Calculated properties

1. Co2NiAl (I4/mmm), (100) surface, 5.3 Å film: PBE mean distance to the nearest neighbour 2.470 Å, distance between the film's outermost nuclei 3.643 Å, shortest distance between two atoms 2.449 Å
2. Al$_2$CTe (R3m), (11$\bar{2}$0) surface plane, 5.4-Å-thick slab: PBEsol mean distance to the nearest neighbour 2.095 Å, distance between the film's outermost nuclei 4.521 Å, shortest distance between two atoms 1.866 Å
3. tetragonal BaFe2As2 (I4/mmm), (101) surface, 7.5 Å film: PBEsol (remark: doubtful) mean distance to the nearest neighbour 2.460 Å, distance between the film's outermost nuclei 5.564 Å, shortest distance between two atoms 2.226 Å
4. CuSn$_3$O$_4$ (I4mm), nanosheet, thickness of 2 layers: rev-vdW-DF2 mean distance to the nearest neighbour 2.059 Å, height between the outermost atoms 7.236 Å, mean spacing of the layers 4.829 Å
5. alpha-cristobalite SiO$_2$ (P4$_1$2$_1$2), (100) surface plane, 5.1-Å-thick slab: PBE mean distance to the nearest neighbour 1.637 Å, distance between the film's outermost nuclei 2.132 Å, shortest distance between two atoms 1.623 Å
6. TaNbCN (R3m), (11$\bar{2}$0) surface plane, 9.5-Å-thick slab: PBE mean distance to the nearest neighbour 2.106 Å, distance between the film's outermost nuclei 7.863 Å, shortest distance between two atoms 2.042 Å
7. D022 VAl$_3$, (100) surface plane, 9.4-Å-thick slab: PBE mean distance to the nearest neighbour 2.656 Å, distance between the film's outermost nuclei 7.683 Å, shortest distance between two atoms 2.578 Å
8. Co$_2$Al$_5$ (C2/m), (001) surface plane, 11.9-Å-thick slab: LDA mean distance to the nearest neighbour 2.398 Å, distance between the film's outermost nuclei 10.94 Å, shortest distance between two atoms 2.379 Å
9. ordered Al$_{0.5}$In$_{0.5}$N (P4/mmm), (110) surface plane, 8.8-Å-thick slab: PBEsol mean distance to the nearest neighbour 2.095 Å, distance between the film's outermost nuclei 6.864 Å, shortest distance between two atoms 1.980 Å
10. NbW$_4$ (R$\bar{3}$m), (0001) surface plane, 9.3-Å-thick slab: PBE mean distance to the nearest neighbour 2.621 Å, distance between the film's outermost nuclei 7.777 Å, shortest distance between two atoms 2.524 Å
11. alpha-MoSi2 (I4/mmm), (001) surface, 3.9 Å film: LDA mean distance to the nearest neighbour 2.463 Å, distance between the film's outermost nuclei 2.419 Å, shortest distance between two atoms 2.419 Å
12. AuIn4 (Ccce), (001) surface, 6.4 Å film: PBEsol mean distance to the nearest neighbour 2.719 Å, distance between the film's outermost nuclei 4.918 Å, shortest distance between two atoms 2.709 Å
13. In$_3$P$_2$As (Imm2), (100) surface plane, 4.2-Å-thick slab: r²SCAN mean distance to the nearest neighbour 2.510 Å, distance between the film's outermost nuclei 2.848 Å, shortest distance between two atoms 2.488 Å
14. ordered W$_{0.5}$Mo$_{0.5}$ (Cmmm), (010) surface plane, 11.1-Å-thick slab: PBEsol mean distance to the nearest neighbour 2.663 Å, distance between the film's outermost nuclei 8.732 Å, shortest distance between two atoms 2.646 Å
15. TaAs (I41md), (110) surface, 3.6 Å film: r²SCAN mean distance to the nearest neighbour 2.555 Å, distance between the film's outermost nuclei 3.040 Å, shortest distance between two atoms 2.538 Å
16. AgCoAl (I4mm), (110) surface, 6.1 Å film: PBEsol mean distance to the nearest neighbour 2.439 Å, distance between the film's outermost nuclei 4.223 Å, shortest distance between two atoms 2.275 Å
17. Nb, (110) surface plane, 14.0-Å-thick slab: PBE mean distance to the nearest neighbour 2.803 Å, distance between the film's outermost nuclei 11.49 Å, shortest distance between two atoms 2.780 Å
18. Pd2SiGe (Pmc21), (010) surface, 12.3 Å film: PBEsol mean distance to the nearest neighbour 2.435 Å, distance between the film's outermost nuclei 11.04 Å, shortest distance between two atoms 2.359 Å
19. HfZr$_2$N$_3$ (I4/mmm), (110) surface plane, 4.5-Å-thick slab: PBEsol mean distance to the nearest neighbour 2.196 Å, distance between the film's outermost nuclei 2.405 Å, shortest distance between two atoms 2.122 Å
20. ReWS$_4$ (Pm), nanosheet, thickness of 2 layers: PBE+D3(BJ) mean distance to the nearest neighbour 2.391 Å, height between the outermost atoms 9.337 Å, mean spacing of the layers 6.047 Å
21. Ta2NbC3 (P-3m1), (10-10) surface, 10.9 Å film: PBEsol mean distance to the nearest neighbour 2.114 Å, distance between the film's outermost nuclei 9.676 Å, shortest distance between two atoms 2.014 Å
22. MoSeTe (R3m), nanosheet, thickness of 2 layers: PBE+D3(BJ) mean distance to the nearest neighbour 2.595 Å, height between the outermost atoms 10.05 Å, mean spacing of the layers 6.563 Å
23. W2S3Se (Pm), sheet, 2 layers: rev-vdW-DF2 mean distance to the nearest neighbour 2.435 Å, height between the outermost atoms 9.668 Å, mean spacing of the layers 6.358 Å
24. BaTeS$_2$ (P$\bar{4}$2$_1$m), (100) surface plane, 3.6-Å-thick slab: r²SCAN mean distance to the nearest neighbour 2.624 Å, distance between the film's outermost nuclei 2.207 Å, shortest distance between two atoms 2.465 Å